Calculated properties

Within r²SCAN, Cu3CrS4 (P-43m) is found to have a closest Cr–S contact distance of 2.19 Å and a closest Cu–S contact distance of 2.29 Å. Within r²SCAN, Mn₂Ga (I4/mmm) is found to have a closest Mn–Ga contact distance of 2.69 Å and a nearest-neighbour spacing d(Mn–Mn) of 2.69 Å. Within r²SCAN, RhSbP (P2₁/c) is found to have a closest Rh–P contact distance of 2.34 Å and a closest Sb–P contact distance of 2.56 Å. rock-salt CeN was studied in r²SCAN, where its closest Ce–N contact distance equals 2.54 Å. SrLa₃Mn₃CrO₁₂ (R3) was studied in r²SCAN+U, where its closest Mn–O contact distance equals 1.90 Å, its closest Cr–O contact distance equals 1.97 Å, its closest La–O contact distance equals 2.45 Å and its closest Sr–O contact distance equals 2.54 Å. Pt₂Al₃ (P3̄m1) was studied in r²SCAN, where its closest Pt–Al contact distance equals 2.50 Å. Sr₆InCr(BO₃)₆ (R3̄) was studied in r²SCAN+U, where its closest B–O contact distance equals 1.36 Å, its closest Cr–O contact distance equals 1.99 Å, its closest In–O contact distance equals 2.18 Å and its closest Sr–O contact distance equals 2.53 Å. Sr(OH)Br (C2/m) was studied in r²SCAN, where its closest O–H contact distance equals 0.96 Å, its closest Sr–O contact distance equals 2.47 Å and its closest H–Br contact distance equals 2.94 Å. CdPtF₆ (R3̄) was studied in r²SCAN, where its closest Pt–F contact distance equals 1.94 Å and its closest Cd–F contact distance equals 2.23 Å. BaCeN₂ (P6₃/mmc) was studied in r²SCAN, where its closest Ce–N contact distance equals 2.45 Å and its closest Ba–N contact distance equals 2.87 Å. orthorhombic PtGe was studied in r²SCAN, where its closest Pt–Ge contact distance equals 2.48 Å. Within r²SCAN+U, ZrVO₄ (C2/m) is found to have a closest V–O contact distance of 1.68 Å and a closest Zr–O contact distance of 2.02 Å. Within r²SCAN, KCd(CO3)F (P-6c2) is found to have a closest C–O contact distance of 1.29 Å, a closest Cd–F contact distance of 2.23 Å and a closest K–O contact distance of 2.83 Å. Within r²SCAN, BaBiF₅ (C2/c) is found to have a closest Bi–F contact distance of 2.33 Å and a closest Ba–F contact distance of 2.70 Å. La₂MnGaO₆ (P2₁/c) was studied in r²SCAN+U, where its closest Ga–O contact distance equals 1.93 Å, its closest Mn–O contact distance equals 1.93 Å and its closest La–O contact distance equals 2.38 Å. Within r²SCAN+U, CoSiF6 (R-3) is found to have a closest Si–F contact distance of 1.69 Å and a closest Co–F contact distance of 2.04 Å.